Computed values

At the r2SCAN ΔSCF on r2SCAN+rVV10 geometries level, a C atom (bonded to O and S, and to O of the surface) of intact adsorbed COS on hydroxylated monoclinic HfO2(-111), with 2.3 terminal OH and 2.3 bridging OH per nm² (coverage 0.76 per nm²) (remark: not checked against measurements; at best metastable, as a reacted form is lower) shows an initial-state contribution to the C 1s core-level shift relative to C bonded to O and S in gaseous COS of 0.55 eV.
At the r2SCAN ΔSCF level, an aluminum-on-silicon substitution neighboring a native carbon interstitial in 4H-SiC (4H polytype, charge +1, on the Si site with 4 C at 1.89 to 1.90 Å and the C site with 4 Si at 1.89 Å, atom: C with 1 C at 1.25 Å, 1 Si at 1.81 Å and 1 Al at 2.04 Å, part of the defect) (remark: such values missed their lab check) shows an initial-state contribution to the C 1s core-level shift relative to the average over C sites in the perfect crystal of 2.34 eV.
At the r2SCAN ΔSCF on r2SCAN+rVV10 geometries level, a C atom (in C5HF6O2; bonded to O and 2 C; one of 2 alike) of reacted hexafluoroacetylacetone (enol) (split into C5HF6O2 (on Mg) and H (on O)) on clean MgO(100) surface (coverage = 0.71/nm2) (remark: not checked against measurements; other products may be lower) shows an initial-state part of the C 1s shift (relative to C bonded to O and 2 C in gaseous Hhfac, a mean over 2 such atoms) of -0.86 eV.
According to PBEsol ΔSCF on HSE06 geometries, a C atom (bonded to 3 Si at 1.79 to 1.80 Å; 2.4 Å from the defect's centre; 1.0 Å into the 4H-SiC from the interface at the Si face (0001) of 4H-SiC) at a Si vacancy with added 2 H (charge -1; spin moment 1 μB; 3.4 Å into the 4H-SiC from the interface at the Si face (0001) of 4H-SiC) in a stack of SiO<sub>2</sub> on 4H-SiC(0001) and (000-1) (remark: atoms' shifts narrowly missed their lab check; one small model of the interface) has a ΔE<sub>init</sub>(C 1s) relative to the mean binding energy inside defect-free 4H-SiC of -1.54 eV and a C 1s final-state shift with respect to the mean line in the interior of pristine 4H-SiC of -0.20 eV.